Computed values

Compound & Space group & Case & Theory & Remark & Surface energy [J/m2] \\
\hline
MnCr2VTe6 & P-31m & (2-1-12) surface & r2SCAN & - & 0.44 \\
Mn$_7$Ir & Fm$\bar{3}$m & (331)-oriented surface & r2SCAN & - & 1.95 \\
LiInI$_4$ & P2$_1$/c & (11$\bar{1}$)-oriented surface & r²SCAN+rVV10 & - & 0.15 \\
Li$_{12}$Hf$_5$Ni$_2$Cu$_{25}$ & Amm2 & (001)-oriented surface, non-spin-polarized & r2SCAN & - & 0.39 \\
CsInO$_2$ & I$\bar{4}$2d & (101)-oriented surface & r²SCAN+rVV10 & - & 0.87 \\
Fe5B3 & I4/mcm & (114) surface & r2SCAN & - & 2.72 \\
Ba$_3$SiSe$_5$ & P6$_3$mc & (10$\bar{1}$2)-oriented surface & r2SCAN & perhaps lowered by a distortion & 0.42 \\
Li$_6$LaAs$_3$ & R3m & (01$\bar{1}$2)-oriented surface & r2SCAN & - & 0.60 \\
Cs$_2$LaF$_5$ & Cmcm & (112)-oriented surface & r2SCAN & - & 0.29 \\
TcAlC$_2$ & P6$_3$/mmc & (10$\bar{1}$2)-oriented surface & r2SCAN & - & 2.79 \\
Hf$_2$Si & Fddd & (011)-oriented surface & r2SCAN & - & 2.31 \\
RbAgF$_3$ & Pm$\bar{3}$m & (100)-oriented surface & r2SCAN & - & 0.39 \\
CsKCu$_4$F$_{12}$ & I$\bar{4}$m2 & (112)-oriented surface & r2SCAN & - & 0.52 \\
SrSi8 & P-3m1 & (0001) surface, another cut & r2SCAN & - & 1.53 \\
CaHgGe & Pnma & (112)-oriented surface & r²SCAN+rVV10 & - & 0.87 \\
NaYS2 & R-3m & (10-14) surface & r2SCAN & - & 0.51 \\
NbV$_5$In$_2$ & P$\bar{4}$m2 & (211)-oriented surface & r2SCAN & - & 2.00 \\
Zr2TiO6 & C2/c & (421) surface & r2SCAN & - & 0.91 \\
LiHoGe & P$\bar{6}$2m & (30$\bar{3}$1)-oriented surface & r2SCAN & - & 1.29 \\
Be$_2$Al$_4$GeSiN$_8$ & P1 & (010)-oriented surface & r2SCAN & - & 1.84 \\
BaGa12O19 & P63mc & (10-13) surface & r2SCAN & may be polar & 1.82 \\
ScMgCCl & P6$_3$mc & (20$\bar{2}$1)-oriented surface & r2SCAN & may be polar & 1.16 \\
V2SiO4 & Fd-3m & (310) surface & r2SCAN & may be polar & 1.87 \\
orthorhombic NiGe & Pnma & (111) surface, no spin & r2SCAN & - & 1.43 \\